ωB97M-V/SMD//B3LYP-D4 predicts that the first transition state in the aqueous cleavage of the Ta-O bond of TaO(OH)2-OTaO(OH)2 (a cluster model of Ta2O5) by oxalic acid (3 further explicit waters, etchant at 1 mol/L, a path on which the metal first binds the new group; at this point: Ta-O forms) has a Wiberg bond index (WBI) for the Ta-O bond to the departing group of 0.89, a charge of the central Ta in Knizia's intrinsic atomic orbital scheme of 2.06 e, a partial charge on the leaving oxygen from intrinsic atomic orbital analysis of -0.79 e and a Wiberg index for the partially formed Ta-O bond of 0.05. ωB97M-V/SMD//B3LYP-D4 gives the third intermediate in the aqueous cleavage of the Ta-O bond of TaO(OH)2-OTaO(OH)2 (a cluster model of Ta2O5) by oxalic acid (3 further explicit waters, etchant at 1 mol/L, a path on which the metal first binds the new group; at this point: with the bond whole and a new group other than water on the metal) a Wiberg bond index (WBI) for the Ta-O bond to the departing group of 0.48, a charge of the central Ta in Knizia's intrinsic atomic orbital scheme of 2.01 e and a partial charge on the leaving oxygen from intrinsic atomic orbital analysis of -0.80 e.